Compound & Method & Computed direct-gap volume deformation potential aV [eV] & Bulk modulus (K) [GPa] \\
\hline
abhurite (Cl16H14O20Sn21) & DFT (r2SCAN) & 0.20 & 20.7 \\